Relaxed structures from a DFT study of the etch step *Ga + *NH2 + HF(g) + H2O(g) → *Ga-F + H2O(g) + NH3(g) (HF turning NH2 into NH3, with H2O as the proton's relay) on GaN(10-10), with one NH2 on each top Ga and one H on each top N

They can include metastable forms, forms that only their symmetry keeps from distorting, and reference structures, such as a clean host or a free molecule. Many lattices were held, and may come from another functional. Learned potentials proposed many of the starting structures, and made any amorphous part.

A slab (1 F, 48 Ga, 39 H, 60 N and 1 O atoms), relaxed in r2SCAN+rVV10 with the first 72 atoms held:
149
Lattice="10.8451 0 0 -4.9375 9.0948 0 0 0 27.5" pbc="T T F"
H 2.153 0.94 6
H 4.947 2.454 6.001
H 7.739 3.969 6
H -0.313 5.485 6.001
H 2.476 7.003 6
H 5.271 8.517 6.001
H 4.32 0.944 6.148
H 7.113 2.458 6.148
H -0.94 3.975 6.149
H 1.854 5.49 6.149
H 4.644 7.007 6.148
H -3.407 8.523 6.148
N 1.445 0.383 6.471
N 4.237 1.899 6.471
N 7.03 3.414 6.471
N -1.023 4.93 6.472
N 1.769 6.446 6.472
N 4.561 7.962 6.471
H 8.385 1.216 7.479
H 0.332 2.733 7.479
H 3.125 4.248 7.479
H 5.918 5.764 7.479
H -2.135 7.279 7.479
H 0.656 8.796 7.479
Ga 1.394 0.711 8.309
Ga 4.186 2.227 8.309
Ga 6.979 3.743 8.309
Ga -1.074 5.258 8.309
Ga 1.718 6.775 8.31
Ga 4.51 8.29 8.309
N 8.537 0.934 8.448
N 0.484 2.45 8.448
N 3.276 3.966 8.448
N 6.068 5.481 8.448
N -1.985 6.997 8.448
N 0.807 8.513 8.448
Ga 6.809 0.778 9.312
N 3.084 0.95 9.274
Ga -1.244 2.294 9.312
N 5.876 2.466 9.274
Ga 1.548 3.81 9.312
N 8.668 3.982 9.274
Ga 4.341 5.326 9.312
N 0.615 5.498 9.275
Ga -3.712 6.841 9.312
N 3.407 7.013 9.274
Ga -0.92 8.357 9.312
N 6.199 8.529 9.274
N 7.122 0.198 11.127
Ga 2.79 1.514 11.105
N -0.93 1.714 11.127
Ga 5.582 3.03 11.106
N 1.862 3.23 11.127
Ga 8.374 4.546 11.106
N 4.654 4.745 11.127
Ga 0.321 6.062 11.106
N -3.399 6.261 11.127
Ga 3.113 7.577 11.106
N -0.607 7.777 11.128
Ga 5.905 9.093 11.105
Ga 5.421 0.001 12.048
N 1.697 0.198 12.031
Ga 8.213 1.517 12.047
N 4.489 1.714 12.031
Ga 0.16 3.033 12.048
N 7.282 3.229 12.032
Ga 2.952 4.549 12.048
N -0.771 4.745 12.031
Ga 5.745 6.064 12.048
N 2.021 6.261 12.031
Ga -2.309 7.58 12.048
N 4.813 7.777 12.031
Ga 1.393 0.76 13.864
N 8.516 0.958 13.883
Ga 4.189 2.276 13.863
N 0.463 2.473 13.883
Ga 6.978 3.788 13.867
N 3.254 3.988 13.879
Ga -1.072 5.308 13.866
N 6.048 5.502 13.878
Ga 1.718 6.823 13.87
N -2.003 7.021 13.879
Ga 4.504 8.338 13.865
N 0.789 8.536 13.883
Ga 6.821 0.753 14.816
N 3.098 0.957 14.782
Ga 9.608 2.274 14.812
N 5.889 2.468 14.79
Ga 1.556 3.79 14.809
N -2.163 3.989 14.788
Ga 4.346 5.307 14.803
N 0.625 5.505 14.798
Ga 7.139 6.824 14.8
N 3.416 7.023 14.801
Ga -0.911 8.336 14.807
N 6.205 8.535 14.782
Ga 10.824 0.013 16.601
Ga 2.788 1.542 16.597
N 9.903 1.713 16.65
Ga 5.565 3.05 16.607
N 1.858 3.235 16.643
Ga -2.479 4.569 16.605
N 4.641 4.744 16.626
Ga 0.32 6.086 16.621
N -3.4 6.267 16.627
Ga 3.114 7.595 16.632
N -0.609 7.783 16.643
N 7.126 0.199 16.656
N 1.709 0.183 17.444
N 4.503 1.686 17.492
N 7.286 3.223 17.478
N -0.754 4.718 17.497
N 2.04 6.236 17.511
N 4.841 7.747 17.499
Ga 8.216 1.508 17.624
Ga 0.183 2.987 17.608
Ga 2.969 4.515 17.611
Ga 5.761 6.013 17.596
Ga -2.302 7.559 17.578
Ga 0.505 9.065 17.618
H 1.524 0.524 18.389
H 4.329 2.074 18.428
H 7.131 3.597 18.421
H 1.813 6.595 18.447
H -0.943 5.035 18.451
H 4.725 8.007 18.486
N 3.342 3.848 19.339
N 6.131 5.393 19.339
N 0.452 2.387 19.4
N -2.169 7.23 19.444
N 0.807 8.396 19.359
N 8.492 1.292 19.461
H 5.507 4.617 19.559
H -0.492 2.085 19.692
H 2.644 3.183 19.659
H -2.706 6.4 19.705
H 1.688 8.758 19.719
H -1.212 7.101 19.764
H 8.821 0.418 19.862
H 0.681 3.168 20.014
H 5.906 6.112 20.026
H 0.102 8.689 20.031
H 7.758 1.666 20.053
H 3.416 4.561 20.06
H 1.157 0.861 20.272
H -3.03 8.476 20.268
F 5.044 8.032 20.418
H 5.973 8.506 20.601
O -3.699 9.083 20.739

A slab (1 F, 48 Ga, 39 H, 60 N and 1 O atoms), relaxed in r2SCAN+rVV10 with the first 72 atoms held:
149
Lattice="10.8451 0 0 -4.9375 9.0948 0 0 0 27.5" pbc="T T F"
H 2.153 0.94 6
H 4.947 2.454 6.001
H 7.739 3.969 6
H -0.313 5.485 6.001
H 2.476 7.003 6
H 5.271 8.517 6.001
H 4.32 0.944 6.148
H 7.113 2.458 6.148
H -0.94 3.975 6.149
H 1.854 5.49 6.149
H 4.644 7.007 6.148
H -3.407 8.523 6.148
N 1.445 0.383 6.471
N 4.237 1.899 6.471
N 7.03 3.414 6.471
N -1.023 4.93 6.472
N 1.769 6.446 6.472
N 4.561 7.962 6.471
H 8.385 1.216 7.479
H 0.332 2.733 7.479
H 3.125 4.248 7.479
H 5.918 5.764 7.479
H -2.135 7.279 7.479
H 0.656 8.796 7.479
Ga 1.394 0.711 8.309
Ga 4.186 2.227 8.309
Ga 6.979 3.743 8.309
Ga -1.074 5.258 8.309
Ga 1.718 6.775 8.31
Ga 4.51 8.29 8.309
N 8.537 0.934 8.448
N 0.484 2.45 8.448
N 3.276 3.966 8.448
N 6.068 5.481 8.448
N -1.985 6.997 8.448
N 0.807 8.513 8.448
Ga 6.809 0.778 9.312
N 3.084 0.95 9.274
Ga -1.244 2.294 9.312
N 5.876 2.466 9.274
Ga 1.548 3.81 9.312
N 8.668 3.982 9.274
Ga 4.341 5.326 9.312
N 0.615 5.498 9.275
Ga -3.712 6.841 9.312
N 3.407 7.013 9.274
Ga -0.92 8.357 9.312
N 6.199 8.529 9.274
N 7.122 0.198 11.127
Ga 2.79 1.514 11.105
N -0.93 1.714 11.127
Ga 5.582 3.03 11.106
N 1.862 3.23 11.127
Ga 8.374 4.546 11.106
N 4.654 4.745 11.127
Ga 0.321 6.062 11.106
N -3.399 6.261 11.127
Ga 3.113 7.577 11.106
N -0.607 7.777 11.128
Ga 5.905 9.093 11.105
Ga 5.421 0.001 12.048
N 1.697 0.198 12.031
Ga 8.213 1.517 12.047
N 4.489 1.714 12.031
Ga 0.16 3.033 12.048
N 7.282 3.229 12.032
Ga 2.952 4.549 12.048
N -0.771 4.745 12.031
Ga 5.745 6.064 12.048
N 2.021 6.261 12.031
Ga -2.309 7.58 12.048
N 4.813 7.777 12.031
Ga 1.395 0.763 13.865
N 8.515 0.956 13.882
Ga 4.188 2.277 13.868
N 0.463 2.474 13.882
Ga 6.976 3.785 13.867
N 3.258 3.99 13.881
Ga -1.072 5.306 13.865
N 6.046 5.5 13.878
Ga 1.722 6.822 13.869
N -2.001 7.02 13.876
Ga 4.504 8.336 13.868
N 0.792 8.536 13.878
Ga 6.819 0.753 14.818
N 3.095 0.96 14.795
Ga 9.609 2.269 14.811
N 5.888 2.47 14.796
Ga 1.559 3.788 14.809
N -2.164 3.985 14.788
Ga 4.348 5.308 14.813
N 0.626 5.503 14.794
Ga 7.136 6.823 14.785
N 3.414 7.022 14.804
Ga -0.907 8.343 14.793
N -4.634 8.537 14.779
Ga 10.824 0.008 16.604
Ga 2.785 1.548 16.62
N 9.905 1.71 16.65
Ga 5.567 3.042 16.619
N 1.857 3.24 16.641
Ga 8.365 4.555 16.602
N 4.656 4.745 16.641
Ga 0.329 6.086 16.613
N -3.395 6.255 16.616
Ga 3.108 7.606 16.639
N -0.603 7.781 16.625
N 7.111 0.204 16.651
N 1.71 0.177 17.468
N 4.501 1.687 17.506
N 7.292 3.216 17.497
N -0.755 4.723 17.492
N 2.036 6.239 17.509
Ga -2.306 7.575 17.482
N 4.832 7.745 17.468
Ga 8.222 1.486 17.643
Ga 0.179 2.986 17.609
Ga 2.974 4.516 17.618
Ga 5.759 6.037 17.592
Ga 0.501 9.065 17.632
H 1.508 0.422 18.443
H 4.315 2.08 18.439
H 7.132 3.569 18.444
H -0.924 4.999 18.459
H 1.813 6.584 18.451
H 4.844 8.063 18.456
N 3.337 3.864 19.346
N 8.25 0.974 19.44
N 0.534 2.498 19.4
N 6.222 5.638 19.387
N -2.061 7.131 19.397
N 0.703 8.356 19.374
H -2.724 6.376 19.647
H -1.089 6.911 19.623
H 0.011 1.656 19.651
H 2.521 3.344 19.675
H 1.612 8.708 19.7
H 9.09 0.479 19.751
H 5.704 4.846 19.761
F 5.779 8.62 19.829
H 3.514 4.595 20.029
H 5.956 6.45 19.95
H -2.307 7.98 19.965
H 0.034 8.772 20.022
H 8.1 1.745 20.083
H 0.241 3.208 20.068
H 2.086 1.17 20.566
H -3.815 9.063 20.575
O 2.062 0.238 20.824

A slab (1 F, 48 Ga, 39 H, 60 N and 1 O atoms), relaxed in r2SCAN+rVV10 with the first 72 atoms held:
149
Lattice="10.8451 0 0 -4.9375 9.0948 0 0 0 27.5" pbc="T T F"
H 2.153 0.94 6
H 4.947 2.454 6.001
H 7.739 3.969 6
H -0.313 5.485 6.001
H 2.476 7.003 6
H 5.271 8.517 6.001
H 4.32 0.944 6.148
H 7.113 2.458 6.148
H -0.94 3.975 6.149
H 1.854 5.49 6.149
H 4.644 7.007 6.148
H -3.407 8.523 6.148
N 1.445 0.383 6.471
N 4.237 1.899 6.471
N 7.03 3.414 6.471
N -1.023 4.93 6.472
N 1.769 6.446 6.472
N 4.561 7.962 6.471
H 8.385 1.216 7.479
H 0.332 2.733 7.479
H 3.125 4.248 7.479
H 5.918 5.764 7.479
H -2.135 7.279 7.479
H 0.656 8.796 7.479
Ga 1.394 0.711 8.309
Ga 4.186 2.227 8.309
Ga 6.979 3.743 8.309
Ga -1.074 5.258 8.309
Ga 1.718 6.775 8.31
Ga 4.51 8.29 8.309
N 8.537 0.934 8.448
N 0.484 2.45 8.448
N 3.276 3.966 8.448
N 6.068 5.481 8.448
N -1.985 6.997 8.448
N 0.807 8.513 8.448
Ga 6.809 0.778 9.312
N 3.084 0.95 9.274
Ga -1.244 2.294 9.312
N 5.876 2.466 9.274
Ga 1.548 3.81 9.312
N 8.668 3.982 9.274
Ga 4.341 5.326 9.312
N 0.615 5.498 9.275
Ga -3.712 6.841 9.312
N 3.407 7.013 9.274
Ga -0.92 8.357 9.312
N 6.199 8.529 9.274
N 7.122 0.198 11.127
Ga 2.79 1.514 11.105
N -0.93 1.714 11.127
Ga 5.582 3.03 11.106
N 1.862 3.23 11.127
Ga 8.374 4.546 11.106
N 4.654 4.745 11.127
Ga 0.321 6.062 11.106
N -3.399 6.261 11.127
Ga 3.113 7.577 11.106
N -0.607 7.777 11.128
Ga 5.905 9.093 11.105
Ga 5.421 0.001 12.048
N 1.697 0.198 12.031
Ga 8.213 1.517 12.047
N 4.489 1.714 12.031
Ga 0.16 3.033 12.048
N 7.282 3.229 12.032
Ga 2.952 4.549 12.048
N -0.771 4.745 12.031
Ga 5.745 6.064 12.048
N 2.021 6.261 12.031
Ga -2.309 7.58 12.048
N 4.813 7.777 12.031
Ga 1.395 0.763 13.865
N 8.515 0.956 13.883
Ga 4.188 2.277 13.867
N 0.463 2.474 13.883
Ga 6.976 3.786 13.866
N 3.257 3.99 13.881
Ga -1.072 5.307 13.865
N 6.047 5.5 13.877
Ga 1.722 6.823 13.869
N -2.001 7.02 13.876
Ga 4.504 8.335 13.869
N 0.792 8.536 13.878
Ga 6.82 0.752 14.819
N 3.095 0.96 14.794
Ga 9.608 2.269 14.811
N 5.889 2.469 14.795
Ga 1.559 3.789 14.809
N -2.163 3.985 14.787
Ga 4.348 5.309 14.811
N 0.627 5.504 14.794
Ga 7.136 6.823 14.785
N 3.414 7.022 14.804
Ga -0.907 8.344 14.792
N -4.634 8.538 14.781
Ga 10.821 0.007 16.608
Ga 2.785 1.546 16.618
Ga 5.568 3.044 16.617
N 1.858 3.239 16.644
Ga 8.363 4.557 16.6
N 4.653 4.744 16.638
Ga 0.328 6.09 16.612
N -3.396 6.256 16.613
Ga 3.113 7.605 16.642
N -0.604 7.783 16.625
N 7.113 0.202 16.652
N 9.905 1.711 16.651
N 1.707 0.177 17.471
N 4.501 1.688 17.502
N 7.293 3.216 17.496
N -0.757 4.729 17.486
N 2.036 6.239 17.511
Ga -2.308 7.574 17.483
N 4.835 7.744 17.473
Ga 8.22 1.486 17.645
Ga 0.177 2.991 17.599
Ga 2.976 4.517 17.618
Ga 5.759 6.033 17.592
Ga 0.501 9.067 17.631
H 1.531 0.44 18.447
H 4.321 2.082 18.436
H 7.132 3.572 18.442
H -0.924 5.001 18.455
H 1.816 6.583 18.453
H 4.847 8.035 18.477
N 3.356 3.867 19.343
N 8.258 0.989 19.44
N 0.49 2.506 19.404
N 6.225 5.607 19.377
N -2.088 7.142 19.402
N 0.688 8.367 19.379
H -2.735 6.371 19.644
H -1.114 6.956 19.65
H -0.228 1.844 19.704
H 2.58 3.311 19.7
H 5.715 4.8 19.729
H 1.599 8.71 19.708
H 9.034 0.406 19.769
H 5.929 6.408 19.947
H -2.384 7.991 19.948
F 5.567 8.404 19.944
H 0.407 3.3 20.035
H 3.538 4.594 20.03
H 0.022 8.803 20.017
H 8.118 1.743 20.104
H 1.763 1.153 20.429
H -4.009 8.961 20.542
O 1.856 0.23 20.721

A slab (1 F, 48 Ga, 39 H, 60 N and 1 O atoms), relaxed in r2SCAN+rVV10 with the first 72 atoms held:
149
Lattice="10.8451 0 0 -4.9375 9.0948 0 0 0 27.5" pbc="T T F"
H 2.153 0.94 6
H 4.947 2.454 6.001
H 7.739 3.969 6
H -0.313 5.485 6.001
H 2.476 7.003 6
H 5.271 8.517 6.001
H 4.32 0.944 6.148
H 7.113 2.458 6.148
H -0.94 3.975 6.149
H 1.854 5.49 6.149
H 4.644 7.007 6.148
H -3.407 8.523 6.148
N 1.445 0.383 6.471
N 4.237 1.899 6.471
N 7.03 3.414 6.471
N -1.023 4.93 6.472
N 1.769 6.446 6.472
N 4.561 7.962 6.471
H 8.385 1.216 7.479
H 0.332 2.733 7.479
H 3.125 4.248 7.479
H 5.918 5.764 7.479
H -2.135 7.279 7.479
H 0.656 8.796 7.479
Ga 1.394 0.711 8.309
Ga 4.186 2.227 8.309
Ga 6.979 3.743 8.309
Ga -1.074 5.258 8.309
Ga 1.718 6.775 8.31
Ga 4.51 8.29 8.309
N 8.537 0.934 8.448
N 0.484 2.45 8.448
N 3.276 3.966 8.448
N 6.068 5.481 8.448
N -1.985 6.997 8.448
N 0.807 8.513 8.448
Ga 6.809 0.778 9.312
N 3.084 0.95 9.274
Ga -1.244 2.294 9.312
N 5.876 2.466 9.274
Ga 1.548 3.81 9.312
N 8.668 3.982 9.274
Ga 4.341 5.326 9.312
N 0.615 5.498 9.275
Ga -3.712 6.841 9.312
N 3.407 7.013 9.274
Ga -0.92 8.357 9.312
N 6.199 8.529 9.274
N 7.122 0.198 11.127
Ga 2.79 1.514 11.105
N -0.93 1.714 11.127
Ga 5.582 3.03 11.106
N 1.862 3.23 11.127
Ga 8.374 4.546 11.106
N 4.654 4.745 11.127
Ga 0.321 6.062 11.106
N -3.399 6.261 11.127
Ga 3.113 7.577 11.106
N -0.607 7.777 11.128
Ga 5.905 9.093 11.105
Ga 5.421 0.001 12.048
N 1.697 0.198 12.031
Ga 8.213 1.517 12.047
N 4.489 1.714 12.031
Ga 0.16 3.033 12.048
N 7.282 3.229 12.032
Ga 2.952 4.549 12.048
N -0.771 4.745 12.031
Ga 5.745 6.064 12.048
N 2.021 6.261 12.031
Ga -2.309 7.58 12.048
N 4.813 7.777 12.031
Ga 1.393 0.757 13.867
N 8.52 0.956 13.879
Ga 4.188 2.283 13.859
N 0.465 2.474 13.881
Ga 6.976 3.792 13.863
N 3.257 3.996 13.882
Ga -1.078 5.312 13.864
N 6.051 5.507 13.885
Ga 1.715 6.826 13.861
N -2.011 7.022 13.887
Ga 4.508 8.333 13.868
N 0.782 8.537 13.881
Ga 6.815 0.764 14.799
N 3.098 0.964 14.776
Ga 9.611 2.271 14.804
N 5.885 2.477 14.783
Ga 1.556 3.8 14.799
N -2.163 3.986 14.783
Ga 4.356 5.311 14.827
N 0.62 5.512 14.793
Ga 7.136 6.817 14.828
N 3.41 7.018 14.784
Ga -0.918 8.34 14.813
N 6.209 8.531 14.794
N 7.12 0.202 16.623
Ga 2.797 1.562 16.584
N -0.922 1.704 16.644
Ga 5.58 3.078 16.604
N 1.855 3.246 16.635
Ga 8.349 4.556 16.597
Ga 0.303 6.109 16.605
Ga 3.092 7.592 16.601
Ga 5.895 9.087 16.621
N 4.661 4.773 16.652
N 7.447 6.256 16.674
N -0.633 7.798 16.659
N 1.729 0.225 17.45
N 4.506 1.712 17.482
N 7.311 3.182 17.475
N -0.765 4.734 17.463
N 2.022 6.239 17.505
N 4.79 7.737 17.476
Ga 5.441 0.005 17.581
Ga 8.233 1.483 17.593
Ga 0.174 3.01 17.567
Ga 2.98 4.522 17.593
Ga -2.365 7.583 17.62
Ga 5.804 6.058 17.762
H 1.562 0.515 18.416
H 4.323 2.09 18.42
H 7.087 3.609 18.396
H -0.924 4.989 18.437
H 1.833 6.586 18.45
H 4.62 8.071 18.426
F 6.787 7.449 19.13
N 3.247 3.814 19.332
N 6.04 4.963 19.296
N 8.496 0.862 19.368
N 0.347 2.632 19.439
N 0.863 8.539 19.368
H 5.274 4.316 19.476
N -1.594 7.268 19.467
H -0.56 7.301 19.544
H 1.859 8.708 19.546
H 2.57 3.108 19.599
H 9.459 0.726 19.661
H -0.589 2.487 19.813
H 0.703 3.456 19.92
H -2.012 6.44 19.883
H 5.32 0.032 20.049
H -1.959 8.061 20.011
H 8.05 1.426 20.086
H 3.298 4.484 20.093
H 6.175 5.535 20.122
H -3.793 8.736 20.239
H 1.251 1.191 20.305
O 1.689 0.364 20.616

A slab (1 F, 48 Ga, 39 H, 60 N and 1 O atoms), relaxed in r2SCAN+rVV10 with the first 72 atoms held:
149
Lattice="10.8451 0 0 -4.9375 9.0948 0 0 0 27.5" pbc="T T F"
H 2.153 0.94 6
H 4.947 2.454 6.001
H 7.739 3.969 6
H -0.313 5.485 6.001
H 2.476 7.003 6
H 5.271 8.517 6.001
H 4.32 0.944 6.148
H 7.113 2.458 6.148
H -0.94 3.975 6.149
H 1.854 5.49 6.149
H 4.644 7.007 6.148
H -3.407 8.523 6.148
N 1.445 0.383 6.471
N 4.237 1.899 6.471
N 7.03 3.414 6.471
N -1.023 4.93 6.472
N 1.769 6.446 6.472
N 4.561 7.962 6.471
H 8.385 1.216 7.479
H 0.332 2.733 7.479
H 3.125 4.248 7.479
H 5.918 5.764 7.479
H -2.135 7.279 7.479
H 0.656 8.796 7.479
Ga 1.394 0.711 8.309
Ga 4.186 2.227 8.309
Ga 6.979 3.743 8.309
Ga -1.074 5.258 8.309
Ga 1.718 6.775 8.31
Ga 4.51 8.29 8.309
N 8.537 0.934 8.448
N 0.484 2.45 8.448
N 3.276 3.966 8.448
N 6.068 5.481 8.448
N -1.985 6.997 8.448
N 0.807 8.513 8.448
Ga 6.809 0.778 9.312
N 3.084 0.95 9.274
Ga -1.244 2.294 9.312
N 5.876 2.466 9.274
Ga 1.548 3.81 9.312
N 8.668 3.982 9.274
Ga 4.341 5.326 9.312
N 0.615 5.498 9.275
Ga -3.712 6.841 9.312
N 3.407 7.013 9.274
Ga -0.92 8.357 9.312
N 6.199 8.529 9.274
N 7.122 0.198 11.127
Ga 2.79 1.514 11.105
N -0.93 1.714 11.127
Ga 5.582 3.03 11.106
N 1.862 3.23 11.127
Ga 8.374 4.546 11.106
N 4.654 4.745 11.127
Ga 0.321 6.062 11.106
N -3.399 6.261 11.127
Ga 3.113 7.577 11.106
N -0.607 7.777 11.128
Ga 5.905 9.093 11.105
Ga 5.421 0.001 12.048
N 1.697 0.198 12.031
Ga 8.213 1.517 12.047
N 4.489 1.714 12.031
Ga 0.16 3.033 12.048
N 7.282 3.229 12.032
Ga 2.952 4.549 12.048
N -0.771 4.745 12.031
Ga 5.745 6.064 12.048
N 2.021 6.261 12.031
Ga -2.309 7.58 12.048
N 4.813 7.777 12.031
Ga 1.396 0.763 13.864
N 8.518 0.959 13.883
Ga 4.184 2.274 13.87
N 0.464 2.474 13.882
Ga 6.975 3.789 13.866
N 3.256 3.987 13.882
Ga -1.074 5.305 13.866
N 6.047 5.503 13.879
Ga 1.714 6.821 13.862
N -2.003 7.02 13.878
Ga 4.508 8.339 13.865
N 0.789 8.538 13.879
Ga 6.817 0.759 14.809
N 3.092 0.959 14.801
Ga -1.234 2.276 14.811
N 5.885 2.473 14.798
Ga 1.559 3.784 14.815
N 8.676 3.986 14.787
Ga 4.349 5.303 14.807
N 0.627 5.5 14.788
Ga -3.706 6.824 14.8
N 3.414 7.016 14.782
Ga -0.913 8.341 14.803
N -4.633 8.539 14.782
Ga 0 0.024 16.601
N 7.119 0.203 16.643
Ga 2.779 1.525 16.632
N -0.924 1.722 16.649
Ga 5.565 3.047 16.622
Ga 8.362 4.568 16.604
N 4.649 4.75 16.643
Ga 0.316 6.089 16.605
N 7.44 6.264 16.627
Ga 3.094 7.595 16.596
N -0.6 7.788 16.626
N 1.858 3.227 16.653
N 4.821 7.76 17.444
N 1.711 0.159 17.499
N 4.502 1.686 17.512
N 7.297 3.201 17.496
N -0.765 4.74 17.477
N 2.038 6.236 17.491
Ga 8.239 1.472 17.607
Ga 0.166 3.026 17.621
Ga 2.966 4.515 17.615
Ga 5.758 6.046 17.579
Ga -2.274 7.538 17.595
Ga 0.503 9.064 17.612
H 4.325 2.073 18.449
H -0.997 5.072 18.421
H 1.805 6.592 18.426
H 4.635 8.101 18.389
H 1.557 0.398 18.487
H 7.137 3.531 18.451
N -1.956 6.888 19.337
N 0.86 8.383 19.337
N 8.595 0.922 19.4
N 3.359 3.898 19.357
N 5.962 5.755 19.446
N 0.194 2.681 19.46
H -0.965 6.992 19.557
H 9.359 1.552 19.694
H 2.573 3.357 19.714
H 6.95 5.75 19.705
H 1.798 8.608 19.657
H 5.546 4.883 19.766
H 0.752 1.933 19.864
H 7.813 1.152 20.011
H 0.275 3.501 20.048
H 3.494 4.648 20.03
H -2.437 7.467 20.025
H 0.224 8.704 20.061
H 5.394 7.16 20.267
H 4.563 8.595 20.274
F 1.37 0.15 20.416
H -4.47 8.723 20.6
O 5.252 8.052 20.737

A slab (1 F, 48 Ga, 39 H, 60 N and 1 O atoms), relaxed in r2SCAN+rVV10 with the first 72 atoms held:
149
Lattice="10.8451 0 0 -4.9375 9.0948 0 0 0 27.5" pbc="T T F"
H 2.153 0.94 6
H 4.947 2.454 6.001
H 7.739 3.969 6
H -0.313 5.485 6.001
H 2.476 7.003 6
H 5.271 8.517 6.001
H 4.32 0.944 6.148
H 7.113 2.458 6.148
H -0.94 3.975 6.149
H 1.854 5.49 6.149
H 4.644 7.007 6.148
H -3.407 8.523 6.148
N 1.445 0.383 6.471
N 4.237 1.899 6.471
N 7.03 3.414 6.471
N -1.023 4.93 6.472
N 1.769 6.446 6.472
N 4.561 7.962 6.471
H 8.385 1.216 7.479
H 0.332 2.733 7.479
H 3.125 4.248 7.479
H 5.918 5.764 7.479
H -2.135 7.279 7.479
H 0.656 8.796 7.479
Ga 1.394 0.711 8.309
Ga 4.186 2.227 8.309
Ga 6.979 3.743 8.309
Ga -1.074 5.258 8.309
Ga 1.718 6.775 8.31
Ga 4.51 8.29 8.309
N 8.537 0.934 8.448
N 0.484 2.45 8.448
N 3.276 3.966 8.448
N 6.068 5.481 8.448
N -1.985 6.997 8.448
N 0.807 8.513 8.448
Ga 6.809 0.778 9.312
N 3.084 0.95 9.274
Ga -1.244 2.294 9.312
N 5.876 2.466 9.274
Ga 1.548 3.81 9.312
N 8.668 3.982 9.274
Ga 4.341 5.326 9.312
N 0.615 5.498 9.275
Ga -3.712 6.841 9.312
N 3.407 7.013 9.274
Ga -0.92 8.357 9.312
N 6.199 8.529 9.274
N 7.122 0.198 11.127
Ga 2.79 1.514 11.105
N -0.93 1.714 11.127
Ga 5.582 3.03 11.106
N 1.862 3.23 11.127
Ga 8.374 4.546 11.106
N 4.654 4.745 11.127
Ga 0.321 6.062 11.106
N -3.399 6.261 11.127
Ga 3.113 7.577 11.106
N -0.607 7.777 11.128
Ga 5.905 9.093 11.105
Ga 5.421 0.001 12.048
N 1.697 0.198 12.031
Ga 8.213 1.517 12.047
N 4.489 1.714 12.031
Ga 0.16 3.033 12.048
N 7.282 3.229 12.032
Ga 2.952 4.549 12.048
N -0.771 4.745 12.031
Ga 5.745 6.064 12.048
N 2.021 6.261 12.031
Ga -2.309 7.58 12.048
N 4.813 7.777 12.031
Ga 1.388 0.759 13.863
N 8.519 0.957 13.882
Ga 4.183 2.276 13.864
N 0.462 2.474 13.88
Ga 6.979 3.793 13.861
N 3.255 3.989 13.884
Ga -1.074 5.307 13.866
N 6.046 5.505 13.88
Ga 1.717 6.823 13.865
N -2.008 7.018 13.881
Ga 4.509 8.337 13.871
N 0.787 8.536 13.878
Ga 6.818 0.757 14.803
N 3.088 0.955 14.782
Ga -1.235 2.274 14.813
N 5.889 2.474 14.781
Ga 1.554 3.787 14.812
N 8.677 3.987 14.79
Ga 4.349 5.306 14.81
N 0.628 5.504 14.79
Ga 7.135 6.824 14.809
N 3.415 7.019 14.794
Ga -0.915 8.339 14.8
N -4.637 8.539 14.8
Ga -0.007 0.024 16.628
N 7.115 0.2 16.635
Ga 2.767 1.527 16.601
N -0.928 1.725 16.648
Ga 5.57 3.056 16.593
N 1.848 3.227 16.647
Ga 8.363 4.568 16.605
N 4.654 4.753 16.647
Ga 0.313 6.087 16.609
N 7.429 6.257 16.642
Ga 3.105 7.597 16.617
N -0.61 7.783 16.629
N 4.5 1.694 17.443
N 1.718 0.169 17.5
N 7.291 3.203 17.485
N -0.767 4.741 17.485
N 2.04 6.223 17.5
N 4.82 7.77 17.495
Ga 8.237 1.472 17.61
Ga 0.163 3.025 17.63
Ga 2.978 4.488 17.611
Ga 5.74 6.054 17.618
Ga -2.293 7.536 17.597
Ga 0.492 9.076 17.577
H 4.294 2.056 18.377
H 7.138 3.501 18.449
H -0.933 5.125 18.423
H 4.594 8.129 18.434
H 1.608 0.437 18.486
H 1.863 6.545 18.454
N -1.903 6.922 19.345
N 8.54 0.84 19.354
N 3.352 3.867 19.369
N 0.668 8.722 19.436
N 0.218 2.651 19.455
N 5.764 5.694 19.465
H -2.6 6.226 19.605
H 9.367 1.333 19.709
H 0.126 7.9 19.705
H 1.631 8.574 19.728
H 3.916 4.59 19.826
H 6.234 4.877 19.839
H 0.886 2.005 19.865
H 2.48 3.764 19.885
H 7.79 1.051 20.006
H 6.049 6.487 20.032
H -2.057 7.678 20.013
H 0.092 3.439 20.079
H 4.069 2.373 20.247
H 4.812 0.894 20.273
F 2.059 0.518 20.409
H 2.997 0.965 20.616
O 4.176 1.526 20.757
